DFT results

crystal  symmetry  system  functional  remark  overall reaction energy, normalised to the number of atoms removed [eV]
SnF₄(001)  -  reaction Sn* + 4 F* + DME(g) → Sn vacancy + SnF4(DME)(g) (DME = 1,2-dimethoxyethane) at a top Sn atom (originally bonded to 6 F), 1.65 nm² cell  rev-vdW-DF2//r2SCAN+rVV10  not checked against measurements  1.92
α-AlF3(01-12) at its sixfold site  -  reaction Al* + 3 F* + Hdmae(g) → Al vacancy + AlF2(dmae)(g) + HF(g) (dmae = 2-dimethylaminoethoxide) at a top Al atom (originally bonded to 6 F), 1.92 nm² cell  r2SCAN+rVV10  this method missed its lab check on which materials etch  4.85
GaF₃ bulk phase  R-3c  etch reaction GaF3(s) + NH3(g) → GaF2(NH2)(g) + HF(g)  HSE06-D3(BJ)//r2SCAN+rVV10  only r2SCAN+rVV10 has a lab check's verdict  2.73